Calculated properties

crystal  symmetry  case  method  remark  result
a-In–Ga–Zn–O with cation ratio In:Ga:Zn = 10:1:1  -  O atom (bonded to 2 In and 1 Ga; 3.13 Å from the defect) at an O vacancy holding one H (charge +1; as H on metal; the missing O was bonded to 3 In; nearest metals In at 1.8 Å, In at 2.2 Å, In at 2.3 Å, In at 3.2 Å and In at 3.6 Å)  LAK on r2SCAN geometries  such values missed their lab check; a learned potential made the glass  ¹⁷O quadrupolar coupling constant C_Q 5.88 MHz
amorphous In-Zn mixed oxide with a molar In-to-Zn ratio of 5:1  -  11 non-hydroxyl O atoms (those within 4 Å of the defect) at interstitial H (charge -1; as a hydroxyl; nearest metals In at 2.5 Å, In at 2.6 Å, In at 2.6 Å, In at 2.7 Å and In at 3.0 Å)  DFT-r2SCAN  not checked against measurements; a learned potential made the glass; it may ionize in a larger cell; metals trap two of the electrons, and in HSE06 such forms are almost never as stable as charge +1; includes a lasting rearrangement of the glass; without the cell's charged background, about 0.2 eV higher per unit of positive charge  initial-state contribution to the mean oxygen 1s binding-energy shift from the same atoms in the absence of the defect -0.10 eV
amorphous Al2O3 between TiN(001) electrodes with 5.2 more O per nm²  -  O vacancy (1.9 Å into the amorphous Al2O3 from the electrode's outer plane; nearest its centre are Ti at 2.2 Å, Al at 2.3 Å and O at 2.5 Å) in a stack  PBEsol on r2SCAN geometries  atoms' shifts narrowly missed their lab check; one small model of the interface; the stack has a lower, rebuilt form  defect-induced initial-state Ti 2p core-level shift for one atom 2.2 Å from the defect center -0.41 eV; defect-induced initial-state Al 2p core-level shift for one atom 2.3 Å from the defect center 0.00 eV; defect-induced initial-state O 1s core-level shift for one atom 2.5 Å from the defect center 0.19 eV; defect-induced O 1s BE shift without final-state effects (one atom 2.7 Å from the defect center, lower signed value of the 2 site types there) 0.19 eV; initial-state O 1s BE shift due to the defect for the atom with the higher of 2 distinct values 2.7 Å from its center 0.54 eV; defect-induced initial-state N 1s core-level shift for one atom 2.7 Å from the defect center 0.18 eV
boron-doped wurtzite AlN (8.33% of cation sites)  -  (0001) film at +2% biaxial strain, one quasi-random Al44B4N48 cell, lowest unconstrained path found for polarization reversal in 48 formula units  r2SCAN+rVV10  not checked against measurements  activation barrier for ferroelectric switching 78.4 meV per formula unit
tetragonal Mo3B2  P4/mbm  -  r2SCAN + spin-orbit coupling + Boltzmann transport  the same calculation in r2SCAN missed its lab check  a-axis phonon-limited resistivity at 373 K 25.5 μΩ cm; phonon-limited electrical resistivity along c at 373 K 37.4 μΩ cm; direction-averaged phonon-limited resistivity at 373 K 28.6 μΩ cm
a-InGaZnO4 (cooling rate 3 K/ps)  -  O atom (neighbours Ga at 1.84 Å (which has 4 O), Zn at 1.94 Å (4 O), In at 2.14 Å (6 O); 3.08 Å from the defect) at an O vacancy (charge +2; the missing O was bonded to 1 Ga and 2 Zn; nearest metals Ga at 2.0 Å, Zn at 2.1 Å, Zn at 2.7 Å, Ga at 3.1 Å and Ga at 3.1 Å)  DFT-r2SCAN  not checked against measurements; a learned potential made the glass; the structure isn't a minimum in HSE06; includes a lasting rearrangement of the glass; without the cell's charged background, about 0.2 eV higher per unit of positive charge; with the core hole its sign may differ  O 1s binding energy shift in the initial-state approximation, relative to the O mean in the pristine film -0.19 eV; O 1s BE shift (initial state only, same atom, defective minus pristine) -0.47 eV
antipolar orthorhombic ZrO2 (space group Pbca) with substitutional silicon at 3.12% of cation sites and charge-uncompensated vacancies at 3.12% of O sites  -  stress-free, one quasi-random Zr31SiO62 cell  r2SCAN+rVV10  not checked against measurements  min(apc, bpc, cpc) 5.017 Å; intermediate edge length of the pseudocubic cell 5.091 Å; longest pseudocubic lattice parameter 5.263 Å
gaseous B(SiH3)2⁺  -  singlet, cation of: bis(silyl)boron  ωB97X-D3(BJ)  -  Hirshfeld charge of the boron atom 0.33 e; Hirshfeld charge on each silyl ligand 0.33 e
bare Mo(110)  -  reaction HfCp(OMe)3 → Hf(OMe)3* + C5H5* (HfCp(OMe)3 = (cyclopentadienyl)trimethoxohafnium), 1.12 nm² cell, gas at 10 Pa  transition-state theory on rev-vdW-DF2//r2SCAN+rVV10  this method missed its lab check on sticking probabilities; from a constrained structure, not a true saddle; with estimated vibrations  lg(k/s⁻¹) for the reaction starting from the adsorbed state, 250 °C 4.8
monoclinic ordered Ga0.125Al0.875N  Cm  substitutional hydrogen on the nitrogen site (H_{N}), an ordered alloy, on the 4b site with 3 Al + 1 Ga neighbours at a mean 1.90 Å  G0W0 from r2SCAN + r2SCAN relaxation energies  a charge may not be stable; the host's gap may be too narrow; not converged with the cell's size; not checked against measurements  (-1/-2) level relative to the valence band maximum 5.43 eV
gaseous SnCl3(OCH2CF3)⁺  -  doublet, cation of: trichloro(2,2,2-trifluoroethoxo)tin  ωB97X-D3(BJ)  -  shortest center-to-ligand Sn-Cl distance 2.237 Å; largest Sn–Cl separation between centre and ligand 2.250 Å; Sn–O interatomic distance 2.127 Å; θ_min(Cl–Sn–Cl) 117 deg; largest ∠Cl–Sn–Cl 118 deg; Cl–Sn–O interatomic angle 100 deg
gaseous RuO2F  -  name: fluorodioxoruthenium  ωB97M-V//ωB97X-D3(BJ)  -  Ru 4d contribution to the orbital from which the electron is removed in vertical ionisation 63 %; O 2p contribution to the orbital from which the electron is removed in vertical ionisation 20 %; Ru 5s contribution to the orbital from which the electron is removed in vertical ionisation 11 %; F 2p contribution to the orbital from which the electron is removed in vertical ionisation 4 %; RMS radius of the orbital vacated by vertical ionization 1.3 Å
dissociative electron attachment to gas-phase FeOF2 yielding F⁻ and FeOF  -  -  ωB97M-V//ωB97X-D3(BJ)  not checked against measurements; the double hybrid and the other functionals disagree; a ground state's spin is unsure  thermochemical threshold Eth(0 K) 0.09 eV
Si(001)-(2×1):H  -  reaction SiHCl3(g) + H* → SiHCl2* + HCl(g) (exchange with a surface group; the two bonds swap partners) at a surface Ge atom next to Si, 2.36 nm² cell  transition-state theory on HSE06-D3(BJ)//r2SCAN+rVV10  not checked against measurements  log10(rate/s⁻¹) per free site from the gas at 1 Torr, 400 °C -8.2; log10(rate/s⁻¹) per free site from the gas at 1 Torr, 600 °C -5.8; log10(rate/s⁻¹) per free site from the gas at 1 Torr, 800 °C -4.2; log10(rate/s⁻¹) per free site from the gas at 1 Torr, 1000 °C -3.1; log k (base 10, s⁻¹) referenced to the adsorbed state, T = 400 °C 0.0; log k (base 10, s⁻¹) referenced to the adsorbed state, T = 600 °C 3.0
clean β-Si3N4(0001) surface  -  band of the antisymmetric Si-N stretch of N bonded to Hf and two Si (3 modes per cell) at the reacting site after the step HfCl4 → HfCl3* + Cl*, 1.5 nm² cell  HSE06-D3(BJ)  not checked against measurements; the product may have lower forms  absolute IR intensity A per cell (E-field perpendicular to the surface) 61 km/mol
CH3NHCHC(a) → CH2NHCHC(a) + H(a) on the Ni(111) facet  -  -  optB88-vdW//rev-vdW-DF2  not checked against measurements  surface reaction energy ΔE, each adsorbate in its own cell 0.19 eV
Be–Re pair (neutral atoms, isolated)  -  lowest electronic state found, spin-unrestricted  scalar-relativistic r2SCAN  -  difference between the numbers of majority- and minority-spin electrons at 0.45 Å 1; difference between the numbers of majority- and minority-spin electrons at 0.5 Å 1; difference between the numbers of majority- and minority-spin electrons at 0.6 Å 1; difference between the numbers of majority- and minority-spin electrons at 0.7 Å 1; difference between the numbers of majority- and minority-spin electrons at 0.8 Å 1; difference between the numbers of majority- and minority-spin electrons at 0.9 Å 1
N-decorated O vacancy near the interface of amorphous Al2O3 on amorphous InGa3Zn2O8  -  0.3 Å into the amorphous InGa3Zn2O8 from interface 1  HISS  one site in one model; shallow levels aren't counted; a nearby site is lower; a lower state of another sort isn't counted; includes a wider rearrangement of the stack  equilibrium charge state for EF = E_VBM of a-InGa3Zn2O8 4 e; equilibrium defect charge in the n-type limit, EF = EC of amorphous InGa3Zn2O8 -1 e
orthorhombic titanium disilicide  Fddd  unsupported (001) film with a thickness of 0.43 nm, made, with a the shortest axis and c the longest, 2 atomic layers, 300 K, current along [1-10]  RPBE on rescaled r2SCAN geometries  not checked against measurements  ballistic-limit G/W 4.68 G₀/nm; ballistic conductance per unit cross-sectional area 0.842 ×10¹⁵ S/m²; (G_bal/A)/(G_bal/A)_bulk 1.37; σ/σ_bulk in the constant relaxation time approximation with τ = τ_bulk 0.955
Mo(CO)(N2) + CO dissociation channel of the isolated Mo(CO)2(N2) molecule  -  -  ωB97M-V//ωB97X-D3(BJ)  not checked against measurements; a ground state's spin is unsure  bond cleavage energy at 0 K 2.06 eV
cubic Al2Ca  Fd-3m  carbon interstitial (C_{i})  DFT-r2SCAN  not checked against measurements  formation energy above that of the most favorable C site, at the Al-rich extreme where the formation energy of a native defect falls to zero 0.00 eV; formation energy above that of the most favorable C site, at the Ca-rich extreme where the formation energy of a native defect falls to zero 0.00 eV; formation energy relative to the most stable C site, at the midpoint of the chemical potential range 0.00 eV
gaseous GeH3(OtBu)  -  name: (tert-butoxy)germane  ωB97X-D3(BJ)  -  Hirshfeld charge of the germanium atom 0.36 e; Hirshfeld partial charge of each terminal H ligand at the Ge center -0.07 e; Hirshfeld partial charge of the tert-butoxo ligand -0.17 e
silicon  -  substitutional thallium atom (Tl_{Si}), charge -1  DFT-r2SCAN  -  nearest-neighbor Tl–Si distance (4 Si atoms) 2.53 Å; k_stretch(Tl–Si) for the 4 nearest Si atoms 6.8 eV/Å²
tetragonal (P42/nmc) Hf0.5Zr0.5O2 with Ti on 6.25% of the cation sites  -  clamped to the polar phase's (111) plane at +3% biaxial strain, in its own lowest orientation, one quasi-random Hf15Zr15Ti2O64 cell  r2SCAN+rVV10  the tetragonal cell is distorted, and is tetragonal only on average  effective coordination number around Ti 5.1; d_mean(Ti), bond length 1.940 Å; effective coordination number around Hf 6.3; d_mean(Hf), bond length 2.113 Å; effective coordination number around Zr 6.4; d_mean(Zr), bond length 2.147 Å
gaseous Cu(OAc) in the saturated vapor over solid Cu(OAc)  -  chain structure, space group P21/m, 4 formula units per primitive cell  PBE0-D4//rev-vdW-DF2  the same calculation in rev-vdW-DF2 missed its lab check on differences between like compounds; melting and decomposition are ignored; this method overstates metal-organics' vapor pressures, on average over tenfold; a free molecule has an imaginary mode  molar fraction at a saturation vapour pressure of 1 Torr 4.9e-13
O-atom loss on electron ionization of gaseous Co(O)H (products: CoH⁺ + O + 2 e⁻)  -  -  CCSD(T)//ωB97X-D3(BJ)  not checked against measurements; a large triples correction  thermochemical threshold Eth(0 K) 12.19 eV
8-cation-layer free-standing (100) slab of NaCl-type MgO (Fm-3m)  -  at -2% biaxial strain, bare  PBEsol on r2SCAN+rVV10 geometries  not checked against measurements  specific surface energy (mean of both faces, relative to the equally strained crystal) 0.91 J m⁻²; energy relative to the bulk rock salt (Fm-3m) phase without strain 146 meV per cation; energy of the equally strained crystal that it was cut from relative to the bulk rock salt (Fm-3m) phase without strain 27.0 meV per cation; magnitude of the vacuum potential step across the slab 0.00 eV
α-quartz silica  P3221  substitutional cadmium on the silicon site (Cd_{Si}), net spin 1 μB at charge -1 and 0 μB at charge -2  DFT-r2SCAN  such barriers missed their lab check, and real ones can be far lower  Marcus hole-capture barrier, q = -2 1.35 eV
layered hexagonal (held flat) GaN with Sc on 25% of the cation sites  -  clamped to the wurtzite phase's (0001) plane at 0% biaxial strain, one quasi-random Ga36Sc12N48 cell  r2SCAN+rVV10  not checked against measurements  lattice parameter a 3.267 Å; c-axis lattice parameter 4.888 Å
the gas-phase dissociative electron attachment e⁻ + SnMe2(OH) → SnMe(OH) + CH3⁻  -  -  CCSD(T)//ωB97X-D3(BJ)  not checked against measurements  thermochemical threshold Eth(0 K) 1.16 eV
gaseous YF3  -  name: yttrium trifluoride  r2SCAN-D4//ωB97X-D3(BJ)  -  adiabatic IE 11.91 eV
aqueous half-reaction [RuO2F(OH)(H2O)] + H2O + 2 H⁺ + 2 e⁻ ⇌ [RuF(OH)3(H2O)2]  -  -  ωB97M-V/SMD//B3LYP-D4 with 12 explicit outer waters  the method's mean absolute error on like measurements is 0.19 V  standard-state reduction potential referenced to SHE 1.52 V